First-principles data

r2SCAN+rVV10 run on AgBiGe2Se6 (C2/c) finished: electron density of states mass = 0.66 m_e, effective density of conduction states at 300 K = 1.3e+19 per cm³, distance to the next conduction band = 0.67 eV, hole mass = 0.60 m_e, hole density of states mass = 0.61 m_e, effective density of valence states at 300 K = 1.2e+19 per cm³
r2SCAN+rVV10 run on K3InU3S8 (R-3m) finished: formation energy = -1.60 eV/atom
r2SCAN+U+rVV10 run on Cs2Cu3PuCl12 (C2/m) finished: mean Bader charge (Cs) = 0.92 e, mean Bader charge (Cu) = 1.01 e, mean Bader charge (Pu) = 2.26 e, mean Bader charge (Cl) = -0.59 e
r2SCAN meta-GGA run on BaMg2Pd (Cmcm) finished: elastic constant (C11) = 60.8 GPa, elastic constant (C12) = 20.8 GPa, elastic constant (C13) = 32.8 GPa, elastic constant (C22) = 42.0 GPa, elastic constant (C23) = 18.5 GPa, elastic constant (C33) = 56.6 GPa